compound & space group & functional & g(E_F) [per eV per atom] \\
\hline
ZrNb₂Ge₂ & P4/mbm, No. 127 & r²SCAN & 0.26 \\
Mg₅PdAu₂ & Pbam, No. 55 & r²SCAN & 0.34 \\
Cs₃Ag₂BaBr₉ & P3̄m1, No. 164 & r²SCAN+rVV10 & 0.30 \\
La2Pd5Cu5 & Pmmm & r²SCAN & 0.37 \\
Mg₃Zn₈In & P3m1, No. 156 & r²SCAN & 0.26 \\
In₅Sn₄Bi & P4/mmm, No. 123 & r²SCAN & 0.49 \\
SrMgAl & C2/m, No. 12 & r²SCAN & 0.61 \\
Zr₂TiRh₂In₃ & Amm2, No. 38 & r²SCAN & 0.40 \\